{"formula": "Mg2ZnCdTe4", "sg": "Pm", "case": "-2.4% biaxial strain in the (001) plane", "xc": "SevenNet-l3i5 (machine-learned potential)", "strain energy per atom [meV per atom]": 6.610, "average in-plane stress (σ_xx + σ_yy)/2 (tensile > 0) [GPa]": -1.316}
{"formula": "NaLiZrSe3", "sg": "C2/m", "case": "+1.6% biaxial strain in the (001) plane", "xc": "PET-MAD-S 1.6 (machine-learned potential)", "strain energy per atom [meV per atom]": 2.998, "average in-plane stress (σ_xx + σ_yy)/2 (tensile > 0) [GPa]": 1.310}
{"formula": "HfPtSi", "sg": "F-43m, #216", "case": "-1% axial strain in the [001] direction", "xc": "DFT (LDA)", "strain energy per atom [meV per atom]": 0.857, "σ (uniaxial, tension positive) [GPa]": -1.505}
{"formula": "Co3GaMg2", "sg": "R-3m, #166", "case": "+1% biaxial strain parallel to (0001)", "xc": "DFT-HSE06", "remark": "doubtful", "strain energy per atom [meV per atom]": 2.155, "average in-plane stress (σ_xx + σ_yy)/2 (tensile > 0) [GPa]": 2.192}
{"formula": "Be2Hg2ZnS5", "sg": "I-4m2", "case": "-3.6% uniaxial strain along [110], other dimensions held", "xc": "PET-MAD-S 1.6 (machine-learned potential)", "strain energy per atom [meV per atom]": 8.082, "σ (uniaxial, tension positive) [GPa]": -3.733}
{"formula": "Cs2F6InLi", "sg": "P-3m1, #164", "case": "+2.25% shear deformation between [11-20] and [0001]", "xc": "DFT-r2SCAN", "strain energy per atom [meV per atom]": 0.172, "stress in shear [GPa]": 0.133}
{"formula": "hcp Co", "sg": "P63/mmc", "case": "+1.5% shear strain between [1-100] and [0001]", "xc": "EAM (force field)", "strain energy per atom [meV per atom]": 0.444, "stress in shear [GPa]": 0.967}
{"formula": "C2GeSi4Sn5", "sg": "Cm, #8", "case": "-1% biaxial strain parallel to (001)", "xc": "HSEsol", "strain energy per atom [meV per atom]": 2.795, "average in-plane stress (σ_xx + σ_yy)/2 (tensile > 0) [GPa]": -2.154}